Simulation summary

With HSE06 hybrid DFT, we obtain for MgCdO2 (Pmc21) an optical dielectric constant of 3.46, a frequency of the lowest Γ-point optical mode of 68 1/cm and a highest zone-centre vibrational frequency including the LO shift of 643 1/cm.
Calculations on zinc-blende GeSi (No. 216) with r2SCAN meta-GGA yield an optical dielectric constant of 12.95, a frequency of the lowest Γ-point optical mode of 416 1/cm, a highest zone-centre vibrational frequency including the LO shift of 416 1/cm and a largest eigenvalue of the static dielectric tensor of 13.0.
Calculations on InAl3Te4 (indium aluminum telluride) (No. 186) with HSEsol yield an optical dielectric constant of 7.23, a frequency of the lowest Γ-point optical mode of 9 1/cm and a highest zone-centre vibrational frequency including the LO shift of 439 1/cm.
Calculations on LiYMgMoO6 (P21) with r2SCAN meta-GGA yield an optical dielectric constant of 4.28, a frequency of the lowest Γ-point optical mode of 115 1/cm and a highest zone-centre vibrational frequency including the LO shift of 881 1/cm.
With r2SCAN meta-GGA, we obtain for Ti3GeO8 (No. 38) an optical dielectric constant of 6.07, a frequency of the lowest Γ-point optical mode of 106 1/cm, a highest zone-centre vibrational frequency including the LO shift of 837 1/cm and a mean wavenumber of the polar vibrational modes of 160 1/cm.
Calculations on HfGe2O6 (No. 15) with HSE06 hybrid DFT yield an optical dielectric constant of 3.03, a frequency of the lowest Γ-point optical mode of 66 1/cm and a highest zone-centre vibrational frequency including the LO shift of 1007 1/cm.
Calculations on ZnGa4As4S (R3m) with r2SCAN meta-GGA yield an optical dielectric constant of 10.08, a frequency of the lowest Γ-point optical mode of 45 1/cm, a highest zone-centre vibrational frequency including the LO shift of 360 1/cm and a reciprocal effective permittivity for polarons (1/ε∞ − 1/ε0) of 0.0200.
Calculations on CsCuO (I4/mmm) with r2SCAN meta-GGA yield an optical dielectric constant of 3.78, a frequency of the lowest Γ-point optical mode of 41 1/cm, a highest zone-centre vibrational frequency including the LO shift of 626 1/cm, a lowest IR-active phonon frequency of 61 1/cm and a static birefringence Δn(0) of 0.161.